Calculated properties

formula  symmetry  theory  result
Li2SrCaBi2  P-3m1  HSE06  theoretical E_gap 0.77 eV
Mg2MoRh5B2  P4/mbm  r2SCAN  theoretical E_gap 0.00 eV
Ba2PtPuO6  C2/m  r2SCAN  theoretical E_gap 0.30 eV
LiCe2ScS5  Cmc2_1  r2SCAN  total magnetic moment per atom 0.22 Bohr magnetons per atom